Calculated properties

| Compound | Symmetry | Case | Theory | Remark | Result |
|---|---|---|---|---|---|
| indium gallium aluminum nitride (InGaAl4N6) | No. 8 | - | PET-MAD-S 1.6 (machine-learned potential) | - | wavenumber of the lowest-lying optical phonon at the Brillouin zone centre (negative if imaginary) 119.7 cm⁻¹ |
| Fe6SnPb2Si3 | P3m1 | - | PET-OMat-S (machine-learned potential) | - | wavenumber of the lowest-lying optical phonon at the Brillouin zone centre (negative if imaginary) 54.34 cm⁻¹ |
| RuNiAl2 intermetallic | No. 123 | - | PET-OMat-S (machine-learned potential) | - | wavenumber of the lowest-lying optical phonon at the Brillouin zone centre (negative if imaginary) 160.8 cm⁻¹ |
| γ-Si3N4 | Fd-3m | - | PBE | - | wavenumber of the lowest-lying optical phonon at the Brillouin zone centre (negative if imaginary) 304.6 cm⁻¹ |
| Hg4Se3Te | No. 215 | - | PBEsol+D3 | - | wavenumber of the lowest-lying optical phonon at the Brillouin zone centre (negative if imaginary) -27.04 cm⁻¹ |
| tantalum niobium sulfide (Ta3NbS8) | - | free-standing 2D crystal, under an in-plane biaxial strain of +2% | PET-MAD-S 1.6 (machine-learned potential) | - | wavenumber of the lowest-lying optical phonon at the Brillouin zone centre (negative if imaginary) 79.18 cm⁻¹ |
| tin lead silicide (SnPbSi) | No. 8 | - | PET-OMat-S (machine-learned potential) | - | wavenumber of the lowest-lying optical phonon at the Brillouin zone centre (negative if imaginary) 32.81 cm⁻¹ |
| CsRbZrCl6 | F-43m | - | LDA | - | wavenumber of the lowest-lying optical phonon at the Brillouin zone centre (negative if imaginary) 46.92 cm⁻¹ |
| ReSSe | No. 187 | - | LDA | - | wavenumber of the lowest-lying optical phonon at the Brillouin zone centre (negative if imaginary) 31.28 cm⁻¹ |
| HgSeSn2Te2 | No. 156 | - | PBE | - | wavenumber of the lowest-lying optical phonon at the Brillouin zone centre (negative if imaginary) 36.96 cm⁻¹ |
| Al2GaInN12Sc8 | No. 2 | biaxial ε∥ = -4.5%, (001) plane | r2SCAN | - | wavenumber of the lowest-lying optical phonon at the Brillouin zone centre (negative if imaginary) 145.9 cm⁻¹ |
| Ta2WN3 | P-62m | - | revPBE | - | wavenumber of the lowest-lying optical phonon at the Brillouin zone centre (negative if imaginary) 142.7 cm⁻¹ |
| yttrium ruthenium rhodium silicide (YRu2RhSi2) | No. 65 | - | PET-OMat-S (machine-learned potential) | - | wavenumber of the lowest-lying optical phonon at the Brillouin zone centre (negative if imaginary) 70.75 cm⁻¹ |
| GeSi3O8 | C2/m | - | rigid-ion Morse (force field) | - | wavenumber of the lowest-lying optical phonon at the Brillouin zone centre (negative if imaginary) 188.7 cm⁻¹ |
| sodium magnesium arsenide (NaMgAs) | No. 129 | +2.4% biaxial (001) strain at constant perpendicular cell length | PBE | doubtful | wavenumber of the lowest-lying optical phonon at the Brillouin zone centre (negative if imaginary) 52.52 cm⁻¹ |
| lead hafnium titanium oxide (Pb2HfTiO6) | No. 160 | - | PBE | - | wavenumber of the lowest-lying optical phonon at the Brillouin zone centre (negative if imaginary) -43.16 cm⁻¹; ε∞ (isotropic average) 6.678 |
| bismuth antimonide (BiSb) | No. 160 | - | PBEsol | - | wavenumber of the lowest-lying optical phonon at the Brillouin zone centre (negative if imaginary) 85.35 cm⁻¹ |
| Al2NP | No. 160 | - | vdW-DF-cx | - | wavenumber of the lowest-lying optical phonon at the Brillouin zone centre (negative if imaginary) 146.3 cm⁻¹ |
| NiAl7 | I4/mmm | +1.2% biaxial strain in the (001) plane | PET-OMAD-S (machine-learned potential) | - | wavenumber of the lowest-lying optical phonon at the Brillouin zone centre (negative if imaginary) 68.56 cm⁻¹ |
| cadmium mercury zinc selenide (Cd3HgZn2Se6) | No. 8 | - | Stillinger-Weber (force field) | - | wavenumber of the lowest-lying optical phonon at the Brillouin zone centre (negative if imaginary) 56.39 cm⁻¹ |
| tantalum arsenide (TaAs) | No. 109 | biaxial ε∥ = -1.5%, (001) plane | SevenNet-0+D3(BJ) (machine-learned potential) | - | wavenumber of the lowest-lying optical phonon at the Brillouin zone centre (negative if imaginary) 85.48 cm⁻¹ |
| ruthenium nickel silicide (RuNiSi2) | No. 4 | -3% strain along the [001] axis, no transverse cell relaxation | PBEsol | - | wavenumber of the lowest-lying optical phonon at the Brillouin zone centre (negative if imaginary) 149.7 cm⁻¹ |
| Ac2ZnSn intermetallic | No. 225 | +1% biaxial (001) strain at constant perpendicular cell length | MACE-MPA-0 (machine-learned potential) | - | wavenumber of the lowest-lying optical phonon at the Brillouin zone centre (negative if imaginary) 67.84 cm⁻¹ |
| palladium cobalt silicide (PdCo3Si8) | No. 65 | - | SevenNet-0 (machine-learned potential) | - | wavenumber of the lowest-lying optical phonon at the Brillouin zone centre (negative if imaginary) -32.00 cm⁻¹ |